{"compound": "Sc4ZrN5 (001)", "space_group": "I4/mmm", "method": "PBEsol", "work function [eV]": 2.9}
{"compound": "CsV3O6", "space_group": "P21/m", "system": "(001) surface", "method": "r²SCAN", "work function [eV]": 1.5}
{"compound": "BaNiAs2", "space_group": "Cmcm", "system": "(010) surface, no spin", "method": "r²SCAN", "work function [eV]": 3.9}
{"compound": "Ba2Ag6As5 (116)", "space_group": "I4/mmm", "method": "r²SCAN", "work function [eV]": 3.9}
{"compound": "FeAl (10-10)", "space_group": "R-3m", "method": "r²SCAN", "work function [eV]": 4.4}
{"compound": "TiFeCo (211)", "space_group": "Imma", "method": "r²SCAN", "work function [eV]": 4.2}
{"compound": "PtMo2N3 (11-22)", "space_group": "P-6m2", "method": "r²SCAN", "work function [eV]": 3.6}
{"compound": "PtRhO4 (101)", "space_group": "P2/m", "method": "r²SCAN", "work function [eV]": 6.8}